Calculated properties

| Formula | Symmetry | System | Functional | Remark | Mean distance to the nearest neighbour [Å] | Distance between the film's outermost nuclei [Å] | Shortest distance between two atoms [Å] |
|---|---|---|---|---|---|---|---|
| YSc4 | I4/m | (110) surface, 15.5 Å film | r2SCAN | - | 3.219 | 14.45 | 3.122 |
| UBi2 | P4/nmm | (100) surface, 8.8 Å film | PBEsol | not the ground state | 3.113 | 7.672 | 3.067 |